Computed values

Task: estimate the DFT (r2SCAN) result for the (0001) surface of Lu3Ni7B2 (P63/mmc) (remark: on (0001), nearest to Ni).
Answer: E<sub>ads</sub>(dissociated H<sub>2</sub>, adjacent fragments, r2SCAN) -1.86 eV